At the B3LYP-D4/C-PCM level, the intermediate in the aqueous oxidation of the Ge-Ge bond of Ge(GeH3)(OH)F-GeH3 (a cluster model of germanium) by HO2⁻ (3 further explicit waters, etchant at 1 mol/L, multistep oxidation; at this point: adduct) shows a Ge-Ge distance (bond to the leaving group) of 2.447 Å. According to B3LYP-D4/C-PCM, the transition state in the aqueous oxidation of the Ge-Ge bond of GeH3-GeH3 (a cluster model of germanium) by peracetic acid with HF (3 further explicit waters, etchant at 1 mol/L, its parts already together, one-step oxidation; at this point: 2 Ge-O bonds form, Ge-Ge breaks, O-O breaks and H transfer) has a Ge-Ge distance (bond to the leaving group) of 2.598 Å, a magnitude of the imaginary frequency of 536 cm-1, a Ge-O distance (forming bond) of 2.372 Å and an angle between the forming bond and the bond to the leaving group of 58 degrees.